Simulation summary

Task: estimate the r²SCAN+rVV10 result for strontium silver fluoride (SrAg2F4) (P4/mmm).
Answer: net moment 0.00 μB per atom

Task: estimate the r2SCAN meta-GGA result for titanium manganese germanide (TiMnGe2) (Pbam).
Answer: net moment 0.00 μB per atom

Q: What does r²SCAN+U give for iron indium aluminum oxide (FeIn2AlO6) (Pmmn)?
A: The net moment is 0.00 μB per atom.

Q: What does r²SCAN+rVV10 give for lead indium gallium telluride (Pb2InGaTe5) (Pbca)?
A: The net moment is 0.00 μB per atom.

Q: What does r2SCAN meta-GGA give for MnPd2Al2 (I4mm)?
A: The net moment is 0.00 μB per atom.

Q: What does r²SCAN+rVV10 give for titanium(IV) fluoride (Fdd2)?
A: The net moment is 0.00 μB per atom.

Task: estimate the r2SCAN meta-GGA result for MoCo3Ni3 intermetallic (P6_3/m).
Answer: net moment 0.00 μB per atom

Task: estimate the r2SCAN meta-GGA result for tungsten molybdenum carbide (WMo2C3) (P-62m).
Answer: net moment 0.00 μB per atom